Calculated properties

compound, space group, theory, CBM effective mass [m_e]
monoclinic Ti3Mg2O8, "C2/m, No. 12", r²SCAN, 1.80